Compound	Symmetry	System	Functional	Remark	Result
(100)-oriented LaMgPt surface	#129	10.5 Å film	r²SCAN	-	electronic density of states near the Fermi level (within about 0.2 eV) 0.666 states/eV per atom
Mo6Ta	#139	-	HISS	-	electronic density of states near the Fermi level (within about 0.2 eV) 0.292 states/eV per atom
(110)-oriented Al3Co2Ni surface	#123	8.0 Å film	r²SCAN	-	electronic density of states near the Fermi level (within about 0.2 eV) 0.572 states/eV per atom
Ag6LaSr2	-	(10-10)-oriented film, about 14 Å thick ({11-20} on the underlying hexagonal axes), with Au for the outermost Ag	vdW-DF3-opt1	doubtful	electronic density of states near the Fermi level (within about 0.2 eV) 0.494 states/eV per atom
Ir3Si	-	(101)-oriented film, about 11 Å thick, with Pt for the outermost Ir	optB88-vdW	doubtful: the average over energy may be far from the value at the Fermi level itself, and can even change the other way	electronic density of states near the Fermi level (within about 0.2 eV) 0.803 states/eV per atom
(010)-oriented BaFeO5Sr2 surface	#71	11.7 Å film	LDA	-	electronic density of states near the Fermi level (within about 0.2 eV) 0.180 states/eV per atom; spin polarization around the Fermi energy -49.21 %; maximum site-projected spin moment 3.553 Bohr magnetons
TaMoN	Cm	(010) surface, 5.9 Å film	PBEsol	-	electronic density of states near the Fermi level (within about 0.2 eV) 0.831 states/eV per atom
SeSnTe	#12	-	r²SCAN	-	electronic density of states near the Fermi level (within about 0.2 eV) 0.363 states/eV per atom